Compound	Space group	Theory	Debye temperature from elastic constants [K]
trigonal Al₂GaN₆Sc₃	P3̄m1	GGA-PBEsol	828.8